## BiCuPd14 [Amm2, no. 38]
AM05 results
density of states within about 0.4 eV of the Fermi energy: 1.373 states/eV per atom

## AlPdMg2 (0001) [P63/mmc, no. 194], 4.3 Å film
BLYP results
remark: doubtful
work function: 2.37 eV

## Al4MgCa [F-43m, no. 216]
PBEsol results
density of states within about 0.4 eV of the Fermi energy: 0.489 states/eV per atom
polycrystalline shear modulus in the Voigt-Reuss-Hill approximation: 26.43 GPa
Hill-averaged Young's modulus: 69.30 GPa
C11: 102.5 GPa
C12: 40.27 GPa
C44: 23.70 GPa

## MgLaNO [Pca21], (100) surface, 8.5 Å film
r2SCAN+D3(BJ)-ATM results
ionisation energy: 3.62 eV

## Na2AuCoO4 [Amm2], (010) surface, 5.4 Å film
HISS results
remark: not the ground state
conduction band minimum below the vacuum level: 3.05 eV

## FeMn7B8 [Cm, no. 8]
PBEsol results
formation energy from the elements: -0.55 eV atom⁻¹

## Cu3InO2 (010) [Cmce, no. 64], 11.0 Å film
r2SCAN results
ionisation energy: 4.81 eV

## Al9MoNbTa [Fmm2, no. 42], Sn replacing Al (next to 8 Al, 2 Mo and 2 Nb), 1 in 27
HSE06 results
density of states within about 0.4 eV of the Fermi energy: 0.293 states/eV per atom

## Rh5NiAl4 [P4/mmm], (110) surface, 8.4 Å film
r2SCAN results
average nearest-neighbor distance: 2.521 angstrom
extent of the slab's atomic coordinates along the surface normal: 6.428 angstrom
shortest interatomic distance: 2.462 angstrom

## PtCoIr2 [R3m, no. 160]
r2SCAN results
lowest optical phonon frequency at Γ (imaginary shown as negative): 64.76 cm-1

## KFeMo2O8 [P-3m1], (10-10) surface, 4.9 Å film
HSE12 results
remark: doubtful: the cell's symmetry or starting geometry may have kept it from a lower structure
computed VBM–CBM gap: 3.06 eV

## B2NP (100) [Pmn21, no. 31], 7.2 Å film
HISS results
conduction band minimum below the vacuum level: 3.58 eV